DFT results

At the DFT (PBEsol) level, AlGa₃SbAs₃ in Pm, No. 6 shows a bulk modulus of 65 GPa.
At the DFT (PBEsol) level, CZSiS in Pmn2₁, No. 31 shows a formation energy of -0.6 eV per atom.